Relaxed structures from a DFT study of NO adsorbed on GaN(0001), with NH2 on three in four of the top Ga atoms and NH3 on the rest

They can include metastable forms and reference structures, such as a clean host or a free molecule. Learned potentials proposed many of the starting structures, and made any amorphous part.

A slab (Ga48H36N61O, net moment 1 μB), relaxed in r2SCAN+rVV10 with the first 57 atoms held:
146
Lattice="11.0056 0 0 -5.5028 9.5311 0 0 0 29" pbc="T T F"
H 1.828 0.011 5
H -0.904 1.588 5
H 1.828 3.165 5
H 7.331 3.188 5
H 4.598 4.766 5
H 7.33 6.342 5
H 1.827 6.365 5
H -0.904 7.942 5
H 1.828 9.52 5
N 7.339 0.003 6.02
N 4.586 1.588 5.954
N 10.085 1.588 6.02
N 1.836 3.18 6.02
N 7.339 3.174 6.02
N -0.917 4.766 5.954
N 4.582 4.766 6.02
N -3.667 6.357 6.02
N 1.836 6.351 6.02
N -0.921 7.942 6.02
N 4.586 7.943 5.954
N -3.667 9.528 6.02
Ga 3.708 0.068 6.603
Ga 0.917 1.588 6.64
Ga 6.341 1.589 6.604
Ga 3.708 3.109 6.603
Ga -1.795 3.245 6.604
Ga 0.839 4.766 6.603
Ga 6.42 4.766 6.64
Ga -1.795 6.286 6.603
Ga 3.708 6.422 6.603
Ga 0.917 7.943 6.64
Ga 6.342 7.943 6.603
Ga 3.708 9.463 6.604
N 3.668 0 8.56
N 9.171 0 8.56
N 0.917 1.589 8.56
N 6.42 1.589 8.56
N -1.834 3.177 8.56
N 3.668 3.177 8.56
N 0.917 4.766 8.56
N 6.42 4.766 8.56
N -1.834 6.354 8.56
N 3.668 6.354 8.56
N -4.586 7.943 8.56
N 0.917 7.943 8.56
Ga 1.834 0 9.198
Ga 7.337 0 9.198
Ga -0.917 1.589 9.198
Ga 4.586 1.589 9.198
Ga 1.834 3.177 9.198
Ga 7.337 3.177 9.198
Ga -0.917 4.766 9.198
Ga 4.586 4.766 9.198
Ga -3.668 6.354 9.198
Ga 1.834 6.354 9.198
Ga -0.917 7.943 9.198
Ga 4.586 7.943 9.198
N 1.835 0.003 11.145
N -0.912 1.586 11.138
N 4.585 1.586 11.146
N 1.83 3.171 11.136
N 7.337 3.183 11.138
N -0.919 4.766 11.146
N 4.592 4.765 11.136
N 1.832 6.36 11.136
N 7.334 6.354 11.144
N -0.915 7.94 11.144
N 4.588 7.944 11.147
N 1.83 9.528 11.137
Ga 9.165 0.004 11.783
Ga 0.916 1.587 11.805
Ga 6.426 1.591 11.779
Ga 3.665 3.182 11.776
Ga 9.172 3.169 11.781
Ga 0.924 4.767 11.776
Ga 6.421 4.767 11.802
Ga 3.667 6.349 11.777
Ga -1.84 6.356 11.792
Ga -4.581 7.946 11.793
Ga 0.916 7.943 11.804
Ga -1.834 9.525 11.791
N 9.157 0.006 13.725
N 0.916 1.586 13.745
N 6.43 1.597 13.72
N 3.663 3.185 13.714
N 9.176 3.163 13.724
N 0.928 4.767 13.713
N 6.422 4.768 13.741
N -1.845 6.35 13.745
N 3.666 6.346 13.714
N 0.915 7.944 13.743
N -4.583 7.952 13.747
N -1.826 9.524 13.744
Ga 4.591 1.601 14.285
Ga -0.907 4.755 14.286
Ga 4.572 7.941 14.288
Ga 1.844 0.013 14.406
Ga 7.324 0.001 14.4
Ga 10.093 1.576 14.404
Ga 1.833 3.179 14.391
Ga 7.346 3.187 14.381
Ga 4.585 4.763 14.393
Ga 1.838 6.355 14.392
Ga 7.322 6.354 14.41
Ga -0.91 7.927 14.406
N 7.18 0.078 16.313
N 1.984 0.162 16.308
N 10.098 1.423 16.317
N 4.628 1.687 16.276
N 1.735 3.199 16.303
N 7.424 3.251 16.303
N -0.826 4.668 16.271
N 4.625 4.668 16.305
N 1.906 6.438 16.304
N 7.121 6.392 16.31
N -0.852 7.727 16.307
N 4.462 7.94 16.279
H 4.672 2.689 16.544
H 0.026 4.126 16.525
H 3.567 7.478 16.538
H 5.466 1.173 16.595
H 3.766 1.271 16.639
H 1.839 2.222 16.59
H 6.599 3.738 16.645
H -1.671 4.207 16.626
H 5.412 5.26 16.585
H -0.748 5.618 16.645
H 1.006 6.832 16.588
H 4.488 8.924 16.593
H 8.045 0.44 16.706
H -0.076 1.874 16.688
H 9.342 1.972 16.718
H 7.324 2.312 16.683
H 2.555 3.646 16.702
H 3.823 5.144 16.707
H 1.889 5.505 16.706
H -3.665 7.293 16.718
H 5.246 7.402 16.654
H -1.744 7.456 16.703
H 1.634 8.663 16.682
H -2.865 9.032 16.708
H 1.115 0.098 16.826
H 7.609 5.68 16.844
H -0.498 8.516 16.835
N 8.223 3.92 18.686
O 7.366 3.547 19.363

A slab (Ga48H36N61O, net moment 1 μB), relaxed in r2SCAN+rVV10 with the first 57 atoms held:
146
Lattice="11.0056 0 0 -5.5028 9.5311 0 0 0 29" pbc="T T F"
H 1.828 0.011 5
H -0.904 1.588 5
H 1.828 3.165 5
H 7.331 3.188 5
H 4.598 4.766 5
H 7.33 6.342 5
H 1.827 6.365 5
H -0.904 7.942 5
H 1.828 9.52 5
N 7.339 0.003 6.02
N 4.586 1.588 5.954
N 10.085 1.588 6.02
N 1.836 3.18 6.02
N 7.339 3.174 6.02
N -0.917 4.766 5.954
N 4.582 4.766 6.02
N -3.667 6.357 6.02
N 1.836 6.351 6.02
N -0.921 7.942 6.02
N 4.586 7.943 5.954
N -3.667 9.528 6.02
Ga 3.708 0.068 6.603
Ga 0.917 1.588 6.64
Ga 6.341 1.589 6.604
Ga 3.708 3.109 6.603
Ga -1.795 3.245 6.604
Ga 0.839 4.766 6.603
Ga 6.42 4.766 6.64
Ga -1.795 6.286 6.603
Ga 3.708 6.422 6.603
Ga 0.917 7.943 6.64
Ga 6.342 7.943 6.603
Ga 3.708 9.463 6.604
N 3.668 0 8.56
N 9.171 0 8.56
N 0.917 1.589 8.56
N 6.42 1.589 8.56
N -1.834 3.177 8.56
N 3.668 3.177 8.56
N 0.917 4.766 8.56
N 6.42 4.766 8.56
N -1.834 6.354 8.56
N 3.668 6.354 8.56
N -4.586 7.943 8.56
N 0.917 7.943 8.56
Ga 1.834 0 9.198
Ga 7.337 0 9.198
Ga -0.917 1.589 9.198
Ga 4.586 1.589 9.198
Ga 1.834 3.177 9.198
Ga 7.337 3.177 9.198
Ga -0.917 4.766 9.198
Ga 4.586 4.766 9.198
Ga -3.668 6.354 9.198
Ga 1.834 6.354 9.198
Ga -0.917 7.943 9.198
Ga 4.586 7.943 9.198
N 1.836 0.003 11.144
N -0.912 1.585 11.137
N 4.586 1.586 11.146
N 1.831 3.172 11.137
N 7.337 3.183 11.137
N -0.92 4.766 11.146
N 4.592 4.765 11.136
N 1.832 6.36 11.136
N 7.333 6.354 11.144
N -0.915 7.941 11.144
N 4.587 7.944 11.146
N 1.83 9.528 11.138
Ga 9.165 0.004 11.783
Ga 0.916 1.587 11.803
Ga 6.427 1.592 11.782
Ga 3.666 3.182 11.776
Ga 9.171 3.168 11.781
Ga 0.923 4.767 11.775
Ga 6.421 4.766 11.804
Ga 3.666 6.349 11.777
Ga -1.84 6.357 11.79
Ga -4.582 7.947 11.792
Ga 0.917 7.944 11.804
Ga -1.833 9.526 11.792
N 9.157 0.006 13.724
N 0.917 1.586 13.743
N 6.432 1.599 13.723
N 3.664 3.185 13.714
N 9.175 3.161 13.722
N 0.926 4.767 13.714
N 6.422 4.767 13.743
N 3.664 6.345 13.715
N -1.846 6.352 13.743
N 0.915 7.943 13.743
N -4.585 7.954 13.745
N -1.825 9.524 13.746
Ga 4.593 1.601 14.287
Ga -0.911 4.755 14.28
Ga 4.57 7.942 14.287
Ga 1.844 0.014 14.406
Ga 7.324 0.002 14.399
Ga 10.094 1.577 14.402
Ga 1.831 3.18 14.381
Ga 7.346 3.188 14.399
Ga 4.586 4.764 14.393
Ga 1.837 6.355 14.395
Ga 7.32 6.356 14.405
Ga -0.909 7.927 14.406
N 7.182 0.07 16.312
N 1.988 0.165 16.307
N 10.11 1.415 16.313
N 4.658 1.691 16.279
N 1.78 3.188 16.302
N 7.482 3.282 16.311
N -0.865 4.663 16.269
N 4.62 4.67 16.306
N 1.905 6.422 16.306
N 7.12 6.406 16.307
N -0.848 7.726 16.307
N 4.464 7.939 16.278
H 4.707 2.694 16.544
H -0.032 4.114 16.538
H 3.572 7.476 16.541
H 5.501 1.174 16.583
H 1.871 2.206 16.577
H -1.734 4.195 16.581
H 5.417 5.247 16.587
H -0.784 5.609 16.648
H 1.006 6.811 16.6
H 4.489 8.924 16.591
H 8.041 0.447 16.706
H 3.804 1.279 16.661
H -0.058 1.843 16.696
H 9.363 1.973 16.718
H 7.389 2.351 16.709
H 2.626 3.613 16.671
H 6.673 3.774 16.681
H 3.827 5.167 16.703
H 1.893 5.483 16.695
H -3.657 7.309 16.704
H 5.25 7.402 16.651
H -1.743 7.477 16.711
H 1.653 8.653 16.679
H -2.841 9.054 16.706
H 1.127 0.088 16.836
H 7.618 5.694 16.83
H -0.471 8.508 16.83
N 0.846 3.386 18.776
O 0.911 4.482 19.134

A slab (Ga48H36N61O, net moment 1 μB), relaxed in r2SCAN+rVV10 with the first 57 atoms held:
146
Lattice="11.0056 0 0 -5.5028 9.5311 0 0 0 29" pbc="T T F"
H 1.828 0.011 5
H -0.904 1.588 5
H 1.828 3.165 5
H 7.331 3.188 5
H 4.598 4.766 5
H 7.33 6.342 5
H 1.827 6.365 5
H -0.904 7.942 5
H 1.828 9.52 5
N 7.339 0.003 6.02
N 4.586 1.588 5.954
N 10.085 1.588 6.02
N 1.836 3.18 6.02
N 7.339 3.174 6.02
N -0.917 4.766 5.954
N 4.582 4.766 6.02
N -3.667 6.357 6.02
N 1.836 6.351 6.02
N -0.921 7.942 6.02
N 4.586 7.943 5.954
N -3.667 9.528 6.02
Ga 3.708 0.068 6.603
Ga 0.917 1.588 6.64
Ga 6.341 1.589 6.604
Ga 3.708 3.109 6.603
Ga -1.795 3.245 6.604
Ga 0.839 4.766 6.603
Ga 6.42 4.766 6.64
Ga -1.795 6.286 6.603
Ga 3.708 6.422 6.603
Ga 0.917 7.943 6.64
Ga 6.342 7.943 6.603
Ga 3.708 9.463 6.604
N 3.668 0 8.56
N 9.171 0 8.56
N 0.917 1.589 8.56
N 6.42 1.589 8.56
N -1.834 3.177 8.56
N 3.668 3.177 8.56
N 0.917 4.766 8.56
N 6.42 4.766 8.56
N -1.834 6.354 8.56
N 3.668 6.354 8.56
N -4.586 7.943 8.56
N 0.917 7.943 8.56
Ga 1.834 0 9.198
Ga 7.337 0 9.198
Ga -0.917 1.589 9.198
Ga 4.586 1.589 9.198
Ga 1.834 3.177 9.198
Ga 7.337 3.177 9.198
Ga -0.917 4.766 9.198
Ga 4.586 4.766 9.198
Ga -3.668 6.354 9.198
Ga 1.834 6.354 9.198
Ga -0.917 7.943 9.198
Ga 4.586 7.943 9.198
N 1.836 0.003 11.144
N -0.912 1.586 11.137
N 4.586 1.587 11.146
N 1.831 3.172 11.136
N 7.337 3.183 11.138
N -0.92 4.766 11.146
N 4.592 4.765 11.136
N 1.832 6.36 11.137
N 7.334 6.354 11.145
N -0.916 7.94 11.144
N 4.588 7.944 11.146
N 1.829 9.529 11.137
Ga 9.164 0.005 11.782
Ga 0.917 1.587 11.804
Ga 6.427 1.593 11.783
Ga 3.665 3.182 11.778
Ga 9.171 3.169 11.782
Ga 0.922 4.765 11.775
Ga 6.421 4.766 11.805
Ga 3.667 6.349 11.775
Ga -1.84 6.356 11.792
Ga -4.581 7.947 11.791
Ga 0.916 7.945 11.802
Ga -1.833 9.526 11.792
N 9.156 0.005 13.722
N 0.918 1.586 13.743
N 6.432 1.598 13.724
N 3.663 3.186 13.715
N 9.174 3.161 13.723
N 0.926 4.765 13.713
N 6.421 4.767 13.745
N 3.666 6.346 13.714
N -1.844 6.35 13.746
N 0.914 7.945 13.741
N -4.583 7.954 13.744
N -1.825 9.525 13.745
Ga 4.592 1.603 14.288
Ga -0.91 4.753 14.287
Ga 4.572 7.943 14.284
Ga 1.845 0.014 14.406
Ga 7.324 0.002 14.401
Ga 10.093 1.576 14.399
Ga 1.833 3.178 14.393
Ga 7.345 3.187 14.399
Ga 4.584 4.764 14.398
Ga 1.838 6.355 14.376
Ga 7.32 6.356 14.406
Ga -0.91 7.928 14.405
N 7.179 0.066 16.313
N 1.99 0.164 16.307
N 10.111 1.411 16.311
N 4.644 1.698 16.278
N 1.736 3.198 16.306
N 7.476 3.274 16.312
N -0.868 4.648 16.279
N 4.613 4.672 16.309
N 1.856 6.395 16.294
N 7.122 6.402 16.308
N -0.848 7.731 16.308
N 4.48 7.948 16.273
H 4.69 2.702 16.541
H -0.022 4.107 16.544
H 5.483 1.183 16.592
H 1.839 2.22 16.588
H -1.736 4.173 16.581
H 5.405 5.252 16.596
H 0.954 6.801 16.562
H 5.265 7.408 16.646
H 3.598 7.5 16.564
H 4.511 8.934 16.583
H 8.036 0.434 16.717
H 3.785 1.286 16.651
H -0.066 1.869 16.679
H 9.35 1.953 16.712
H 7.375 2.341 16.705
H 2.562 3.639 16.701
H 6.668 3.769 16.68
H 3.815 5.155 16.714
H 1.819 5.452 16.67
H -0.802 5.592 16.665
H -3.649 7.3 16.713
H -1.74 7.468 16.709
H 1.634 8.654 16.69
H -2.846 9.046 16.705
H 1.125 0.091 16.831
H 7.609 5.683 16.829
H -0.485 8.52 16.832
N 2.574 7.03 18.699
O 1.701 6.634 19.345

A slab (Ga48H36N61O, net moment 1 μB), relaxed in r2SCAN+rVV10 with the first 57 atoms held:
146
Lattice="11.0056 0 0 -5.5028 9.5311 0 0 0 29" pbc="T T F"
H 1.828 0.011 5
H -0.904 1.588 5
H 1.828 3.165 5
H 7.331 3.188 5
H 4.598 4.766 5
H 7.33 6.342 5
H 1.827 6.365 5
H -0.904 7.942 5
H 1.828 9.52 5
N 7.339 0.003 6.02
N 4.586 1.588 5.954
N 10.085 1.588 6.02
N 1.836 3.18 6.02
N 7.339 3.174 6.02
N -0.917 4.766 5.954
N 4.582 4.766 6.02
N -3.667 6.357 6.02
N 1.836 6.351 6.02
N -0.921 7.942 6.02
N 4.586 7.943 5.954
N -3.667 9.528 6.02
Ga 3.708 0.068 6.603
Ga 0.917 1.588 6.64
Ga 6.341 1.589 6.604
Ga 3.708 3.109 6.603
Ga -1.795 3.245 6.604
Ga 0.839 4.766 6.603
Ga 6.42 4.766 6.64
Ga -1.795 6.286 6.603
Ga 3.708 6.422 6.603
Ga 0.917 7.943 6.64
Ga 6.342 7.943 6.603
Ga 3.708 9.463 6.604
N 3.668 0 8.56
N 9.171 0 8.56
N 0.917 1.589 8.56
N 6.42 1.589 8.56
N -1.834 3.177 8.56
N 3.668 3.177 8.56
N 0.917 4.766 8.56
N 6.42 4.766 8.56
N -1.834 6.354 8.56
N 3.668 6.354 8.56
N -4.586 7.943 8.56
N 0.917 7.943 8.56
Ga 1.834 0 9.198
Ga 7.337 0 9.198
Ga -0.917 1.589 9.198
Ga 4.586 1.589 9.198
Ga 1.834 3.177 9.198
Ga 7.337 3.177 9.198
Ga -0.917 4.766 9.198
Ga 4.586 4.766 9.198
Ga -3.668 6.354 9.198
Ga 1.834 6.354 9.198
Ga -0.917 7.943 9.198
Ga 4.586 7.943 9.198
N 1.836 0.003 11.145
N -0.913 1.586 11.137
N 4.587 1.586 11.146
N 1.831 3.172 11.136
N 7.337 3.183 11.137
N -0.919 4.766 11.146
N 4.593 4.765 11.136
N 1.832 6.361 11.136
N 7.334 6.354 11.145
N -0.915 7.94 11.145
N 4.587 7.944 11.146
N 1.829 9.528 11.137
Ga 9.164 0.004 11.782
Ga 0.916 1.588 11.801
Ga 6.428 1.593 11.782
Ga 3.665 3.182 11.776
Ga 9.171 3.169 11.782
Ga 0.923 4.767 11.776
Ga 6.421 4.766 11.804
Ga 3.666 6.348 11.777
Ga -1.839 6.356 11.793
Ga -4.582 7.946 11.791
Ga 0.916 7.944 11.804
Ga -1.833 9.526 11.791
N 9.157 0.004 13.722
N 0.916 1.589 13.739
N 6.433 1.599 13.722
N 3.664 3.184 13.713
N 9.175 3.161 13.724
N 0.927 4.768 13.713
N 6.422 4.768 13.744
N 3.665 6.344 13.714
N -1.845 6.35 13.748
N 0.915 7.944 13.743
N -4.585 7.954 13.746
N -1.826 9.525 13.746
Ga 4.593 1.603 14.286
Ga -0.908 4.753 14.287
Ga 4.57 7.94 14.287
Ga 1.842 0.018 14.394
Ga 7.324 0.002 14.398
Ga 10.093 1.575 14.4
Ga 1.833 3.181 14.388
Ga 7.347 3.188 14.399
Ga 4.585 4.762 14.393
Ga 1.837 6.355 14.393
Ga 7.32 6.356 14.408
Ga -0.91 7.927 14.408
N 1.969 0.144 16.306
N 7.184 0.076 16.311
N 10.105 1.406 16.312
N 4.665 1.692 16.275
N 1.731 3.179 16.298
N 7.482 3.278 16.312
N -0.85 4.654 16.278
N 4.62 4.659 16.305
N 1.901 6.428 16.305
N 7.118 6.392 16.31
N -0.852 7.733 16.31
N 4.458 7.93 16.277
H 4.702 2.698 16.538
H -0.007 4.105 16.538
H 3.564 7.466 16.535
H 5.517 1.188 16.577
H 1.838 2.197 16.561
H -1.719 4.187 16.59
H 5.407 5.246 16.591
H 1.002 6.824 16.589
H 4.481 8.914 16.594
H 8.05 0.437 16.703
H 3.828 1.269 16.678
H -0.061 1.845 16.681
H 9.356 1.966 16.711
H 7.391 2.344 16.704
H 2.548 3.622 16.71
H 6.667 3.762 16.68
H 3.817 5.134 16.706
H 1.88 5.493 16.701
H -0.773 5.6 16.658
H -3.648 7.28 16.732
H 5.243 7.392 16.651
H -1.742 7.459 16.709
H 1.634 8.662 16.681
H -2.856 9.024 16.682
H 1.1 0.014 16.813
H 7.603 5.662 16.82
H -0.503 8.524 16.839
N 2.679 0.815 18.888
O 2.445 1.898 19.2

A slab (Ga48H36N61O, net moment 1 μB), relaxed in r2SCAN+rVV10 with the first 57 atoms held:
146
Lattice="11.0056 0 0 -5.5028 9.5311 0 0 0 29" pbc="T T F"
H 1.828 0.011 5
H -0.904 1.588 5
H 1.828 3.165 5
H 7.331 3.188 5
H 4.598 4.766 5
H 7.33 6.342 5
H 1.827 6.365 5
H -0.904 7.942 5
H 1.828 9.52 5
N 7.339 0.003 6.02
N 4.586 1.588 5.954
N 10.085 1.588 6.02
N 1.836 3.18 6.02
N 7.339 3.174 6.02
N -0.917 4.766 5.954
N 4.582 4.766 6.02
N -3.667 6.357 6.02
N 1.836 6.351 6.02
N -0.921 7.942 6.02
N 4.586 7.943 5.954
N -3.667 9.528 6.02
Ga 3.708 0.068 6.603
Ga 0.917 1.588 6.64
Ga 6.341 1.589 6.604
Ga 3.708 3.109 6.603
Ga -1.795 3.245 6.604
Ga 0.839 4.766 6.603
Ga 6.42 4.766 6.64
Ga -1.795 6.286 6.603
Ga 3.708 6.422 6.603
Ga 0.917 7.943 6.64
Ga 6.342 7.943 6.603
Ga 3.708 9.463 6.604
N 3.668 0 8.56
N 9.171 0 8.56
N 0.917 1.589 8.56
N 6.42 1.589 8.56
N -1.834 3.177 8.56
N 3.668 3.177 8.56
N 0.917 4.766 8.56
N 6.42 4.766 8.56
N -1.834 6.354 8.56
N 3.668 6.354 8.56
N -4.586 7.943 8.56
N 0.917 7.943 8.56
Ga 1.834 0 9.198
Ga 7.337 0 9.198
Ga -0.917 1.589 9.198
Ga 4.586 1.589 9.198
Ga 1.834 3.177 9.198
Ga 7.337 3.177 9.198
Ga -0.917 4.766 9.198
Ga 4.586 4.766 9.198
Ga -3.668 6.354 9.198
Ga 1.834 6.354 9.198
Ga -0.917 7.943 9.198
Ga 4.586 7.943 9.198
N 1.836 0.003 11.145
N -0.913 1.586 11.137
N 4.587 1.587 11.146
N 1.831 3.173 11.136
N 7.337 3.183 11.138
N -0.919 4.766 11.147
N 4.593 4.765 11.136
N 1.831 6.361 11.136
N 7.334 6.354 11.145
N -0.915 7.94 11.145
N 4.587 7.944 11.146
N 1.829 9.528 11.138
Ga 9.164 0.004 11.782
Ga 0.916 1.589 11.8
Ga 6.427 1.593 11.783
Ga 3.665 3.182 11.777
Ga 9.171 3.169 11.783
Ga 0.923 4.767 11.777
Ga 6.421 4.766 11.804
Ga 3.666 6.348 11.776
Ga -1.839 6.356 11.793
Ga -4.582 7.945 11.79
Ga 0.916 7.944 11.804
Ga -1.832 9.526 11.79
N 9.157 0.005 13.723
N 0.916 1.589 13.739
N 6.432 1.599 13.723
N 3.663 3.184 13.713
N 9.176 3.161 13.724
N 0.927 4.767 13.714
N 6.423 4.767 13.743
N 3.664 6.344 13.713
N -1.844 6.35 13.748
N 0.914 7.944 13.743
N -4.585 7.953 13.745
N -1.825 9.525 13.745
Ga 4.592 1.603 14.29
Ga -0.907 4.753 14.288
Ga 4.569 7.94 14.286
Ga 1.842 0.018 14.388
Ga 7.324 0.003 14.399
Ga 10.093 1.575 14.4
Ga 1.834 3.18 14.392
Ga 7.346 3.188 14.4
Ga 4.585 4.762 14.393
Ga 1.837 6.355 14.393
Ga 7.32 6.355 14.408
Ga -0.91 7.928 14.408
N 1.964 0.134 16.301
N 7.184 0.076 16.312
N 10.109 1.405 16.313
N 4.663 1.7 16.277
N 1.732 3.194 16.301
N 7.482 3.276 16.313
N -0.848 4.654 16.278
N 4.622 4.663 16.303
N 1.902 6.431 16.304
N 7.121 6.385 16.31
N -0.853 7.737 16.31
N 4.457 7.929 16.277
H 4.708 2.707 16.534
H 0 4.109 16.535
H 3.562 7.465 16.534
H 5.513 1.194 16.581
H 1.828 2.221 16.597
H -1.714 4.185 16.591
H 5.411 5.25 16.587
H 1.003 6.829 16.588
H 4.48 8.912 16.594
H 8.049 0.438 16.704
H 3.827 1.291 16.694
H -0.059 1.845 16.684
H 9.359 1.962 16.713
H 7.39 2.342 16.703
H 2.55 3.638 16.707
H 6.668 3.761 16.681
H 3.82 5.139 16.706
H 1.878 5.496 16.701
H -0.773 5.6 16.659
H -3.647 7.271 16.737
H 5.241 7.39 16.651
H -1.739 7.455 16.713
H 1.637 8.662 16.681
H -2.862 9.008 16.67
H 1.091 0.013 16.802
H 7.605 5.652 16.817
H -0.503 8.528 16.839
N 2.59 0.956 18.783
O 2.162 0.088 19.411
